Simulation summary

At the RPBE level, the bcc Mo(110) / about 20 Å of melt-quenched TaN / bcc Mo(110) junction (the lowest in energy of 3 small samples, listed from the bottom up, close-packed rows parallel) (remark: the same calculation in r2SCAN missed its lab check; a learned potential made the glass) shows a rigid work of separation (at the weakest rigid cut) of 3.38 J/m², a relaxed work of separation (at the weakest rigid cut) of 2.33 J/m², a rigid work of separation (between the lower Mo and the TaN) of 4.45 J/m² and a rigid work of separation (between the TaN and the upper Mo) of 5.07 J/m².
At the r2SCAN level, an extra O atom in amorphous Ti42Si8N50 (in one cell, at the most stable site, with nearby atoms Si 1.66, Ti 1.91, Ti 2.32 Å away) (remark: a learned potential made the glass) shows a Bader charge of O of -1.47 e, a rough partial volume of O of 3.8 Å³ and a largest displacement of a host atom (one of Si) of 0.30 Å.
At the RPBE level, GaP [F-43m, cubic] (stretched along [110], otherwise unconstrained) (remark: the same calculation in r2SCAN missed its lab check) shows an ideal tensile strength (first peak of the true stress) of 14.4 GPa.
According to ωB97M-V//ωB97X-D3(BJ) (ωB97X-V for some structures), an intermediate of the gas-phase oxidative addition Ru(cymene) + H2 → RuH2(cymene) (triplet, with both the old and the new bonds; cymene: p-cymene) (remark: not checked against measurements) has an enthalpy at 298 K relative to the separated reactants of -80.3 kJ/mol.
At the ωB97M-V//ωB97X-D3(BJ) level, gaseous CoOCl⁻ (anion of: chlorooxocobalt) shows a ground-state spin multiplicity of 4.
According to HSE06 on r2SCAN+rVV10 geometries, Sr-doped polar orthorhombic HfO2 (Pca2₁) with Sr on 3.12% of cation sites and charge-compensating vacancies on 1.56% of O sites ((001) thin film, in-plane biaxial strain +3%, one Hf31SrO63 quasirandom supercell, homogeneous ferroelectric switching along the polar/spacer layer-exchange path) (remark: not checked against measurements; the path passes a structure below both polar states; may be too low, as this method's own top may lie elsewhere) has a switching barrier of 5.7 meV per formula unit.
At the LAK on r2SCAN geometries level, a Ga atom (bonded to 5 O; 3.43 Å from the defect) at an O vacancy (charge 0; the missing O was bonded to 3 Ga; nearest metals Ga at 1.3 Å, Ga at 1.8 Å, Ga at 1.9 Å, Ga at 3.2 Å and Ga at 3.4 Å) in amorphous Ga2O3 (remark: such values missed their lab check; a learned potential made the glass; includes a lasting rearrangement of the glass) shows a quadrupole coupling C_Q of ⁷¹Ga of -15.5 MHz.
According to HSE06 ΔSCF on r2SCAN+rVV10 geometries, an O atom (in CHO2; bonded to C) of reacted HCOOH (split into CHO2 (on Si) and H (on Si)) on clean Si(100)-p(2×2) surface with asymmetric dimers (coverage = 0.85/nm2) (remark: not checked against measurements; other products may be lower; less sure, as electrons probably drifted into a level that the hole pulls down) has a core-level O 1s binding-energy shift (relative to O bonded to C in gaseous HCOOH) of -2.01 eV.
At the RPBE level, Zn at the Ru(0001)/TiN(111) coincidence interface with N-terminated TiN (solute coverage 1 atom per 1.01 nm², 16:13 coincidence cell, 13.9° rotation, TiN strained 0.3% and 0.3%) (remark: the same calculation in r2SCAN missed its lab check; an idealized interface, with no sites tried inside the TiN) shows a Rice-Wang change in the work of separation per solute atom (negative if embrittling) (solute on the TiN fracture surface) of -0.07 eV.
At the HSE06 level, the point defect Cu_C in diamond (C) (charge +1, spin 1, about C3v symmetry, nucleus: C with 3 C at 1.50 Å and 1 Cu at 1.82 Å, 1.82 Å from the atom with the most spin) shows an isotropic ¹³C hyperfine coupling a of -3.86 MHz, an axial ¹³C hyperfine coupling b (A∥ = a + 2b) of -3.08 MHz, a net spin on the atom (in its Voronoi cell) of -0.045 electrons, a net s spin on the atom (in its PAW sphere) of -0.002 electrons and a net p spin on the atom (in its PAW sphere) of -0.034 electrons.
At the rev-vdW-DF2 level, CH2C(N)NH2/NiSi(111) with mixed Ni/Si termination (remark: this method missed its lab check) shows a formation energy (against CH4(g), NH3(g) and H2(g)) of 1.21 eV.
At the r2SCAN+rVV10//rev-vdW-DF2 level, the reaction CH3* → CH2* + H* on Si-terminated C54-TiSi2(111) (remark: the same calculation in rev-vdW-DF2 missed its lab check) shows an activation barrier from the adsorbed reactant of 0.90 eV.
At the r2SCAN with semicore states level, an O atom (bonded to 1 In, 2 Ga and 1 Zn at 1.94 to 2.36 Å) in amorphous In-Ga-Zn-O (In:Ga:Zn = 2:2:1) (undefected host, quenched structure no. 4) (remark: such values missed their lab check; a learned potential made the glass) shows a quadrupole coupling C_Q of ¹⁷O of 3.64 MHz.
According to HSE06 on r2SCAN geometries, an O atom (neighbours Ga at 1.80 Å (which has 4 O), Ga at 1.94 Å (5 O), Zn at 1.99 Å (3 O); 3.05 Å from the defect) at interstitial H (charge -1; as H on metal; nearest metals Zn at 1.7 Å, Zn at 1.8 Å, Zn at 3.5 Å, Ga at 3.6 Å and In at 3.7 Å) in underdense amorphous InGaZnO4 of density 5.24 g/cm³ (remark: such values missed their lab check; a learned potential made the glass; usually not the lowest form at this charge; includes a lasting rearrangement of the glass; the sign means little, as η is near 1) has a quadrupole coupling C_Q of ¹⁷O of 4.92 MHz and a field-gradient asymmetry η of 0.91.
At the r2SCAN level, interstitial O in amorphous In-Ga oxide (In:Ga = 2:1) (at a site where it rests at charge 0 as a peroxide ion, with O bonded to Ga at 1.98 Å, In at 2.26 Å, and O bonded to In at 2.22 Å, In at 2.24 Å, Fermi level at the conduction band minimum, against ½O2) (remark: a learned potential made the glass; not checked against measurements, and a related check on crystals missed; one site in one model) shows a formation energy (charge 0) of 0.69 eV and a formation energy (charge -2) of -0.49 eV.
At the ωB97X-D3(BJ) level, gaseous WCl5(C2H4)⁻ (triplet, anion of: pentachloro(ethylene)tungsten) shows a zero-point energy of 1.653 eV.